Computed values

## O vacancy with 2 added H atoms near the amorphous Al2O3/amorphous InGaZnO4 interface, 1.4 Å into the amorphous Al2O3 from interface 2
HSE06 results
remark: one site in one model; a nearby site is lower; a lower state of another sort isn't counted; a lower structure may be missing; not checked against measurements
binding energy (positive if bound) relative to 2 separate atoms of interstitial H 5.2 Å into the amorphous Al2O3, Fermi level at the CBM of amorphous InGaZnO4: 0.08 eV